[MACE-MPA-0 (machine-learned potential)] V₂Ir₃Ga (space group P4/mmm, No. 123) (remark: without LO-TO splitting): ω_max(Γ) = 269 cm⁻¹
[GLLB-SC] zinc-blende beryllium sulfide, uniaxially strained by +1% along [001]: calculated band gap = 4.95 eV; vs experimental value: unstrained BeS (F-43m): band gap 5.5 eV
[MGGAC] HfNbC2 (space group R-3m): average DOS within approximately ±0.2 eV of the Fermi level = 0.300 states/eV per atom, average band velocity magnitude at E_F = 6.803 10⁵ m/s
[vdW-DF-cx] CaCu₂In (space group P4/mmm, No. 123): lowest Γ-point phonon frequency excluding acoustic modes (imaginary reported as negative) = 17.71 cm⁻¹
[optB88-vdW+U] Zr₂O (space group P4₂/mnm, No. 136): calculated band gap = 0.00 eV
[r²SCAN] Ga₂Al₄P₃As₃ (space group P4̄m2, No. 115): ρ_calc = 3.618 g/cm³, average nearest-neighbor distance = 2.399 Å, lattice parameter a = 3.941 Å, lattice parameter c = 16.70 Å, average distance from the As site to its 4 nearest neighbors = 2.439 Å
[r²SCAN] Cd3Zn3S5Se (space group P3m1): lowest Γ-point phonon frequency excluding acoustic modes (imaginary reported as negative) = 28.51 cm⁻¹, average κ_L at 300 K = 7.447 W/mK, lattice thermal conductivity κ_⊥ (normal to c) at 300 K = 8.372 W/mK, average lattice thermal conductivity of the isotopically pure crystal at 300 K = 7.714 W/mK
[PBEsol] Cd₂Cu₅O₇ (space group R3m, No. 160): volume = 12.2 Å³ per atom
[PBEsol] Cu₃AgCl₄ (space group I4̄2m, No. 121), biaxial ε_∥ = -1.6%, (001) plane: lowest Γ-point phonon frequency excluding acoustic modes (imaginary reported as negative) = 13.51 cm⁻¹
[HSE12s] A15 Mo₃Sn (space group Pm3̄n, No. 223): calculated band gap = 0.00 eV
[PBEsol] ordered Zr₂Sn₀.₅Ge₀.₅ (space group Imma, No. 74): average DOS within approximately ±0.4 eV of the Fermi level = 0.751 states/eV per atom, frequency of the highest optical mode at Γ in the computed cell = 245.1 cm⁻¹, ΔE_mix vs. P4/nmm Zr₂Ge and P4/nmm Zr₂Sn = 26.57 meV atom⁻¹
[PBEsol] Ti₂RhPdGa₂ (space group P6̄m2, No. 187): average DOS within approximately ±0.2 eV of the Fermi level = 0.487 states/eV per atom, G_H = 54.63 GPa, VRH Young's modulus = 148.1 GPa, elastic constant C11 = 299.2 GPa, elastic constant C12 = 144.5 GPa, elastic constant C13 = 97.68 GPa
[r2SCAN+D3(BJ)] ZrPt₂S₂Se₄ (space group P3m1, No. 156), [112̄0], [11̄00] shear strain component = +1.5%: average DOS within approximately ±0.2 eV of the Fermi level = 0.103 states/eV per atom, elastic strain energy = 0.874 meV atom⁻¹, shear stress = 0.865 GPa
[PBEsol] Mg₂AsN₃ (space group Cmc2₁, No. 36): Debye temperature from elastic wave velocities = 622.5 K
[r²SCAN] RbAuSe₂ (space group P4/mbm, No. 127): average electron effective mass = 0.63 mₑ
[PET-OMAD-S (machine-learned potential)] InGa₃AlP₅ (space group R3m, No. 160) (remark: without LO-TO splitting): ω_max(Γ) = 439 cm⁻¹
[HISS+SOC] IrPtGeSi (space group Pmn2₁, No. 31): calculated band gap = 0.00 eV
[r²SCAN] LaPdSn (space group P6₃/mmc, No. 194): average DOS within approximately ±0.2 eV of the Fermi level = 0.787 states/eV per atom, G_H = 26.81 GPa, VRH Young's modulus = 71.53 GPa, ν (Hill average) = 0.334, v_L (polycrystal) = 3.666 km/s, polycrystalline transverse sound velocity = 1.831 km/s
[SevenNet-0 (machine-learned potential)] InSc2AlSb4 (space group R3m): incompressibility = 43 GPa
[HSE06+D3] lithium iodide (LiI) (space group P3̄m1, No. 164), uniaxially strained by -0.5% along [11̄00]: mean ε_trans = 0.137 %
[PBEsol] Mo₂Cu (space group I4/mmm, No. 139): incompressibility = 230 GPa
[DD-r2SCANH] LiNbO3-type ZnTiO3 (space group R3c), +3% biaxial strain in the (0001) plane, other dimensions held: calculated band gap = 5.00 eV; vs experimental value: unstrained ZnTiO3 (R-3): band gap 3.06 eV
[r²SCAN] SrCdBiF (space group P4/nmm, No. 129): lowest Γ-point phonon frequency excluding acoustic modes (imaginary reported as negative) = 42.48 cm⁻¹
[Stillinger-Weber (force field)] Cd5STe4 (space group I-4): volume = 32.0 Å³ per atom
[PBEsol] zinc gallium selenide (ZnGa₂Se₄) (space group P4̄2m, No. 111): lowest Γ-point phonon frequency excluding acoustic modes (imaginary reported as negative) = 72.82 cm⁻¹
[MACE-MPA-0 (machine-learned potential)] Mg₂Pb₃S₃Se₂ (space group R3̄m, No. 166), biaxial ε_∥ = +1%, (101̄0) plane (remark: without LO-TO splitting): ω_max(Γ) = 284 cm⁻¹
[HSE06+D3(BJ)] AsOF (space group P21): calculated band gap = 5.39 eV
[r2SCAN0] ordered Sn₀.₁Ge₀.₃Si₀.₆ (space group R3m, No. 160), +2.4% (0001) biaxial strain, out-of-plane dimension fixed: calculated minimum direct band gap = 1.439 eV, elastic strain energy = 16.76 meV atom⁻¹, average of the two in-plane principal stresses (tension taken as positive) = 4.833 GPa
[AM05] HfMnRu₂ (space group P4/mmm, No. 123), fixed NbMnRu₂ cell: magnetization M = 0.83 Bohr magnetons per atom
[r²SCAN] InAl₄P₃As₂ (space group R3m, No. 160), under 1.5 GPa (remark: without LO-TO splitting): ω_max(Γ) = 473 cm⁻¹
[LDA] Zn₃SeTe₂ (space group I4̄m2, No. 119): elastic constant C13 = 55.00 GPa, elastic constant C33 = 83.22 GPa, elastic constant C44 = 33.39 GPa, ν (Hill average) = 0.333, v_L (polycrystal) = 4.103 km/s, polycrystalline transverse sound velocity = 2.054 km/s
[LDA] Ca₂NiAuN (space group P4/mmm, No. 123): volume = 16.8 Å³ per atom